Formula, Symmetry, Theory, "Plasma frequency (r2SCAN, with any SOC correction) [eV]"
platinum iridium telluride PtIrTe3, R-3m, "the bands' velocities (r2SCAN, with PBEsol's spin-orbit correction)", 3.88
Sc2Hf3N4, P-3m1, "the bands' velocities (r2SCAN, with PBEsol's spin-orbit correction)", 3.02
half-Heusler MgPdSb, -, "the bands' velocities (r2SCAN, with PBEsol's spin-orbit correction)", 6.05
Ca3Ir4Ge4, I-43m, "the bands' velocities (r2SCAN, with PBEsol's spin-orbit correction)", 1.95